Simulation summary

At the RPBE+D3 level, Al6N3As2P (P31m, trigonal) (remark: doubtful: it includes the strain energy of another functional's geometry) shows an excess enthalpy over a mechanical mixture of P3m1 Al2NP and P3m1 Al2NAs of 1.272 meV atom⁻¹.